* O6ScTi2V (R3), R3 atomic arrangement with 100% mixed pairs: r2SCAN unit-cell parameter a 5.161 angstrom, unit-cell parameter c 14.03 angstrom, calculated density 4.427 g/cm^3, mean nearest-neighbor separation 1.982 angstrom
* CoCuIn2Ni2 (P3m1), biaxially strained by -1.5% in the (0001) plane: TM total magnetic moment per atom 0.20 μB per atom
* Cu3Ni2Ru (Pm): MACE-MPA-0 (machine-learned potential) Voigt–Reuss–Hill shear modulus 75.04 GPa, Young's modulus E in the Hill approximation 197.1 GPa, νH 0.313, longitudinal sound speed in the polycrystalline material 5.413 km/s, isotropic aggregate VS 2.824 km/s, Debye temperature from elastic wave velocities 410.5 K
* GeO2 (C2/m), -0.5% uniaxial strain along [001]: HSE06 (remark: doubtful) directionally averaged hole effective mass (harmonic mean) 3.596 m_e
* BeZnSiGeAs4 (P1): HSE06 heat of formation -0.27 eV atom⁻¹
* tungstia (P-421m), under uniaxial strain of -2.4% in the [001] direction, other dimensions fixed: optB88-vdW (remark: doubtful) electron effective mass m* 0.37 m_e [observed: unstrained WO3 (P21/c): electron mass 0.9 m_e (298 K, approximate value)]
* FeRu7 (Fm-3m): PET-OMat-S (machine-learned potential) Voigt–Reuss–Hill shear modulus 158.8 GPa, Young's modulus E in the Hill approximation 394.9 GPa, single-crystal elastic constant C11 388.8 GPa, single-crystal elastic constant C12 190.3 GPa, single-crystal elastic constant C44 217.6 GPa, νH 0.243
* Co3Pt (Pm-3m), (110) biaxial strain, ε∥ = -2.4%, ε⊥ = 0: TM total magnetic moment per atom 1.39 μB per atom
* NbNi4Ru2Si10W (C2): PBEsol calculated bandgap energy 0.00 eV
* RbTe (Pbam), uniaxially strained by +2.4% along [100]: MACE-MPA-0 (machine-learned potential) total energy per atom referenced to zero strain 0.850 meV per atom, uniaxial stress σ (positive in tension) 0.262 GPa
* vacancy-ordered double perovskite cesium chlorostannate: r2SCAN unit-cell parameter a 10.46 angstrom, calculated density 3.469 g/cm^3, mean nearest-neighbor separation 2.731 angstrom, shortest interatomic distance involving Sn 2.454 angstrom [observed: a = 10.381 Å (cubic)]
* La3Mg4Sr (P4/mmm): r2SCAN DOS within ~0.2 eV of EF 1.089 states/eV per atom, Voigt–Reuss–Hill shear modulus 18.21 GPa, Young's modulus E in the Hill approximation 45.56 GPa, single-crystal elastic constant C11 67.11 GPa, single-crystal elastic constant C12 -1.13 GPa, single-crystal elastic constant C13 25.64 GPa
* ZnLa5S8 (I-4): PBEsol heat of formation -1.97 eV atom⁻¹
* HfZrNiCo (F-43m): PBEsol minimum optical phonon frequency ω_min at the Γ point (imaginary modes negative) 81.50 cm^-1
* Hg2Mg5S7 (I-4m2): optB88-vdW (remark: doubtful: it includes the strain energy of another functional's geometry) heat of formation -1.23 eV atom⁻¹
* As4BeGe2Sn (I-42m): PET-MAD-S 1.6 (machine-learned potential) (remark: without LO-TO splitting) maximum zone-center phonon frequency (no LO-TO splitting) 468 cm^-1
* C3Hf4In (P63/mmc): PBEsol heat of formation -0.93 eV atom⁻¹
* As2F12Zn (P-1), P = 4.5 GPa: r2SCAN+D3(BJ) electron effective mass m* 0.73 m_e
* AgCr4MnSe8 (F-43m), (001) biaxial strain, ε∥ = -2.4%, ε⊥ = 0: PBEsol mean nearest-neighbor separation 2.428 angstrom, minimum first-shell distance around Ag 2.465 angstrom, distance from silver to the furthest atom in its first coordination sphere 2.465 angstrom
* GeSi8Sn (Imm2), uniaxially strained by -1% along [001]: SCAN+rVV10 cell volume per atom 21.3 Å3/atom
* Ti2Se (P63/mmc): r2SCAN+SOC DOS within ~0.2 eV of EF 0.659 states/eV per atom
* CaIrP (Pmc21): PET-OMat-S (machine-learned potential) bulk elastic modulus 96 GPa
* GeSc2Te4 (R-3m): LDA DOS within ~0.2 eV of EF 1.050 states/eV per atom, energy per atom referenced to the R3m structure 603.5 meV per atom
* hafnium germanate (Cmmm), biaxially strained by -1.2% in the (100) plane: r2SCAN calculated min. direct gap 2.315 eV